Calculated properties

| Crystal | Space group | Method | Result |
|---|---|---|---|
| Zr3AuZn3 | Imm2 | DFT (r2SCAN) | average net Bader charge per Zr atom 1.22 e; average net Bader charge per Au atom -1.43 e; average net Bader charge per Zn atom -0.74 e |
| Hg2Cd3SeS4 | I-4m2 | r²SCAN+rVV10 shifted to the HSE06 gap | calculated blueshift of the absorption onset from the bandgap 0.03 eV; photon energy hν at the 10 per micron onset of direct absorption 2.27 eV; direct absorption coefficient at 589 nm 8.9 per μm; ideal solar cell efficiency for a 0.5 μm thick absorber with direct absorption only 30.5 % |
| cubic PuCa₆O₈ | Fm3̄m, no. 225 | r²SCAN+U | nearest-neighbour Pu–O distance 2.21 Å; nearest-neighbour Ca–O distance 2.41 Å |
| tetragonal In₁₃Mg₃ | P4/mmm, no. 123 | DFT (r2SCAN) | G-modulus 8.1 GPa; Young's modulus 23.0 GPa; transverse contraction ratio 0.41; ρ 6.55 g/cm³; bulk modulus of elasticity 44.2 GPa; Ranganathan–Ostoja-Starzewski anisotropy index 0.32 |
| monoclinic Ba₆As₂PCl₃ | C2/m, no. 12 | r²SCAN+rVV10 | electron band mass 0.47 mₑ |
| BaSr6Ca3 | P-1 | DFT (r2SCAN) | net magnetization 0.008 T; spin polarisation at the Fermi level -2 % |
| hexagonal Al₁₂Pd₇La₂ | P6̄, no. 174 | DFT (r2SCAN) | unscreened free-electron (Drude) plasma energy 3.26 eV; minimum principal-axis bare plasma energy ħω_p,min 1.94 eV; lowest bulk plasmon energy 15.01 eV; −Re(ε)/Im(ε) at a wavelength of 633 nm 0.01; solar absorptance αs (opaque) 42 %; light transmittance τv of a 10 nm layer 25 % |
| orthorhombic HgSO₄ | Pmn2₁, no. 31 | DFT (r2SCAN) | mh* along a 1.2 mₑ; effective mass of holes in the c direction 1.4 mₑ; hole effective mass along the b axis 1.9 mₑ |
| hexagonal GaBaGe | P6₃/mmc, no. 194 | DFT (r2SCAN) | average net Bader charge per Ba atom 1.20 e; average net Bader charge per Ga atom -0.28 e; average net Bader charge per Ge atom -0.91 e |
| orthorhombic TiAg₂SrS₄ | I222, no. 23 | DFT (r2SCAN) | nearest-neighbour Ti–S distance 2.28 Å; nearest-neighbour Ag–S distance 2.48 Å; nearest-neighbour Sr–S distance 3.18 Å |
| tetragonal In₅NbTi₄ | P4/mmm, no. 123 | DFT (r2SCAN) | niobium electric field gradient (Vzz) 6.26 ×10²¹ V/m²; (Vxx − Vyy)/Vzz at the Nb site 0.00; modulus of the niobium nuclear quadrupole coupling e²Qq/h 48.4 MHz; highest-frequency Nb NQR line 8.07 MHz |
| tetragonal VPdO₄ | I4₁md, no. 109 | DFT (r2SCAN) | V/N 10 Å3/atom |